DFT results

Crystal & Space group & Method & Result \\
\hline
Ga$_{2}$ZnSiAs$_{4}$ & I-42m & r2SCAN & lattice thermal conductivity along a at 300 K by the Boltzmann equation in r2SCAN 25.02 W/(m K); lattice thermal conductivity along b at 300 K by the Boltzmann equation in r2SCAN 25.02 W/(m K); lattice thermal conductivity along c at 300 K by the Boltzmann equation in r2SCAN 24.38 W/(m K); free path beyond which half of the heat is carried at 300 K by the Boltzmann equation in r2SCAN 258.2 nm; mean lattice thermal conductivity with one isotope of each element at 300 K by the Boltzmann equation in r2SCAN 25.49 W/(m K); share of the heat-carrying phonons' scattering that is by four-phonon collisions at 300 K by the Boltzmann equation in r2SCAN 9.1 % \\
Rh$_{5}$VSc$_{2}$B$_{2}$ & P4/mbm & r2SCAN & density 8.49 g/cm³; energy above competing phases 38 meV/atom; cohesive energy 6.05 eV/atom; states at Fermi level 0.21 per eV per atom \\
Ni$_{4}$La$_{2}$GeP$_{3}$ & P4mm & r2SCAN & density 7.07 g/cm³; energy above competing phases 35 meV/atom; cohesive energy 5.02 eV/atom; states at Fermi level 0.46 per eV per atom \\
SrCuScTe3 & Pnma & r2SCAN & formation energy -1.30 eV per atom \\
CsBiMo$_{2}$O$_{8}$ (cesium bismuth molybdate) & P2/c & r2SCAN & shear modulus 9 GPa; Young's modulus 25 GPa \\
ScCoTe & F-43m & r2SCAN & lattice thermal conductivity in its best direction at 300 K by the Boltzmann equation in r2SCAN 15.01 W/(m K) \\
MnPbLi$_{4}$O$_{6}$ & C2 & r2SCAN+U & density 5.51 g/cm³; energy above competing phases 31 meV/atom \\
SnNi$_{2}$Er$_{2}$ & P4/mbm & r2SCAN & density 9.99 g/cm³; energy above competing phases 17 meV/atom; states at Fermi level 0.54 per eV per atom \\